First-principles data

HSE06 predicts that BaIrAsO6 (P312) has a lowest q = 0 optical phonon frequency ν_opt (minus sign if imaginary) of 85.63 cm^-1.
PBEsol+D3(BJ) predicts that orthorhombic silicon(IV) sulfide (+1.5% uniaxial strain along [100]) (remark: doubtful: it relaxed to a cell whose proportions differ from the given one's by over 8%) has a lowest q = 0 optical phonon frequency ν_opt (minus sign if imaginary) of 88.39 cm^-1.
MACE-MPA-0 (machine-learned potential) predicts that BaO3 (Aea2) (at 10 GPa) (remark: doubtful: it relaxed to a cell whose proportions differ from the given one's by over 8%) has a lowest q = 0 optical phonon frequency ν_opt (minus sign if imaginary) of -32.10 cm^-1.
r2SCAN gives L12 Ni3Co (+2.4% biaxial strain in the (001) plane) (remark: doubtful: the cells may be in different spin or electronic states, so their differences needn't come from the stated change) a lowest q = 0 optical phonon frequency ν_opt (minus sign if imaginary) of 178.9 cm^-1.
PBEsol predicts that L12 Pd3Sn (+3% biaxial strain in the (110) plane, other dimensions held) has a lowest q = 0 optical phonon frequency ν_opt (minus sign if imaginary) of 89.66 cm^-1.
MACE-MPA-0 (machine-learned potential) predicts that Ti3Ni2Au3 (P-62m) has a lowest q = 0 optical phonon frequency ν_opt (minus sign if imaginary) of 70.27 cm^-1.
PBEsol gives Sn2Ge5C (Cmm2) (+0.8% biaxial strain in the (100) plane) a lowest q = 0 optical phonon frequency ν_opt (minus sign if imaginary) of 56.99 cm^-1.
LDA predicts that alpha-germanium(II) telluride (R3m) (+0.5% uniaxial strain along [1-100]) has a lowest q = 0 optical phonon frequency ν_opt (minus sign if imaginary) of 79.49 cm^-1.
PBEsol gives SrAu2In (R-3m) a lowest q = 0 optical phonon frequency ν_opt (minus sign if imaginary) of 50.75 cm^-1, an ab-plane electron-phonon resistivity at 300 K of 12.89 micro-ohm cm, a phonon resistivity ρ_ph parallel to c at T = 300 K of 41.54 micro-ohm cm, an electron-phonon coupling strength λ of 0.630 and a mean free path l_e of conduction electrons at 300 K of 7.079 nm.
HSE06 gives niobium disilicide (NbSi2) (Cmcm) a lowest q = 0 optical phonon frequency ν_opt (minus sign if imaginary) of 107.0 cm^-1.
PET-OMat-S (machine-learned potential) gives In2HfBr2I4 (C2/m) a lowest q = 0 optical phonon frequency ν_opt (minus sign if imaginary) of 11.52 cm^-1.
SevenNet-l3i5 (machine-learned potential) gives Rb2LiAlF6 (P-3m1) a lowest q = 0 optical phonon frequency ν_opt (minus sign if imaginary) of 23.16 cm^-1.
PET-MAD-S 1.6 (machine-learned potential) predicts that In4SnS3 (I4/mmm) has a lowest q = 0 optical phonon frequency ν_opt (minus sign if imaginary) of -56.09 cm^-1.
MACE-MPA-0 (machine-learned potential) predicts that Sr2PbSnO6 (P21/c) has a lowest q = 0 optical phonon frequency ν_opt (minus sign if imaginary) of 72.93 cm^-1.
PBEsol predicts that Fe3Ga (Immm) (+1% uniaxial strain along [010]) has a lowest q = 0 optical phonon frequency ν_opt (minus sign if imaginary) of 131.7 cm^-1.
PBEsol predicts that LT-TiPtGe (+1.6% biaxial strain in the (001) plane, other dimensions held) has a lowest q = 0 optical phonon frequency ν_opt (minus sign if imaginary) of 186.2 cm^-1.